cubic HfPdGe(210) surface (space group F-43m, cubic) / r²SCAN (remark: may be polar) / γ<sub>surf</sub> 2.06 J/m²
rhombohedral NaBa<sub>3</sub>CaB<sub>3</sub>N<sub>6</sub>(11-20) surface (space group R-3m, rhombohedral) / r²SCAN (remark: may be polar) / γ<sub>surf</sub> 1.01 J/m²
hexagonal YPt<sub>2</sub>B(20-21) surface (space group P6<sub>2</sub>22, hexagonal) / r²SCAN / γ<sub>surf</sub> 1.82 J/m²
monoclinic CuAlGe<sub>2</sub>N<sub>4</sub>(110) surface (space group Pc, monoclinic) / r²SCAN (remark: may be polar) / γ<sub>surf</sub> 1.81 J/m²
Chevrel-phase MgMo<sub>3</sub>Se<sub>4</sub>(100) surface (space group P-1, triclinic) / r2SCAN+rVV10 / γ<sub>surf</sub> 0.42 J/m²
tetragonal magnesium aluminium oxide (MgAl<sub>2</sub>O<sub>4</sub>) (space group I4<sub>1</sub>/amd, tetragonal), (001) surface plane / r²SCAN / γ<sub>surf</sub> 1.61 J/m² [expt.: MgAl2O4 (spinel, Fd-3m): mean surface energy = 1.8 J/m² (surface enthalpy, average over faces, derived indirectly, oxide melt solution calorimetry)]
rhombohedral TcHg<sub>7</sub>GeAs<sub>6</sub>P<sub>6</sub>(10-11) surface (space group R3, rhombohedral) / r2SCAN+rVV10 (remark: perhaps lowered by a distortion) / γ<sub>surf</sub> 0.36 J/m²
tetragonal TlInCl<sub>2</sub>(110) surface (space group P4mm, tetragonal) / r2SCAN+rVV10 (remark: perhaps lowered by a distortion) / γ<sub>surf</sub> 0.34 J/m²
trigonal RbAc<sub>5</sub>P<sub>4</sub>Te<sub>2</sub>(0001) surface (space group P-3m1, trigonal) / r²SCAN / γ<sub>surf</sub> 0.41 J/m²
Mg11InSe8S4 (space group P1), (10-1) surface / r²SCAN / γ<sub>surf</sub> 0.65 J/m²
triclinic Be<sub>2</sub>Sn<sub>3</sub>Se<sub>3</sub>S<sub>3</sub>Cl<sub>4</sub>(10-3) surface (space group P-1, triclinic) / r²SCAN / γ<sub>surf</sub> 0.10 J/m²
trigonal Li<sub>3</sub>Nb<sub>4</sub>O<sub>8</sub>(0001) surface (space group P-3m1, trigonal) / r²SCAN / γ<sub>surf</sub> 0.04 J/m²
monoclinic MnHPO<sub>3</sub>·H<sub>2</sub>O(010) surface (space group Cc, monoclinic) / r2SCAN+U+rVV10 / γ<sub>surf</sub> 0.11 J/m²
orthorhombic Sr<sub>3</sub>NiCu<sub>2</sub>(001) surface (space group Cmcm, orthorhombic), spin-unpolarized / r²SCAN / γ<sub>surf</sub> 0.30 J/m²
tetragonal Ru<sub>2</sub>Nb<sub>3</sub>O<sub>10</sub>(102) surface (space group P4<sub>2</sub>/mnm, tetragonal) / r²SCAN / γ<sub>surf</sub> 1.44 J/m²
tetragonal NiZnP(111) surface (space group P4/nmm, tetragonal), spin-unpolarized / r²SCAN / γ<sub>surf</sub> 0.94 J/m²